DFT results

With r²SCAN, we obtain for Na on Zr's site in monoclinic ZrO2 (P21/c) (remark: this charge state isn't settled) a minimum Na–O interatomic distance in charge state +1 of 2.05 Å, an off-centre displacement of the Na atom at charge +1 of 0.67 Å, a minimum Na–O interatomic distance in charge state -1 of 2.19 Å and an off-centre displacement of the Na atom at charge -1 of 0.21 Å.
Calculations on the sodium interstitial in HfZrO₄ (P2₁, #4) (alloy with ordered site occupancies) with r²SCAN (remark: this charge state isn't settled) yield a minimum Na–O interatomic distance in charge state -1 of 2.03 Å.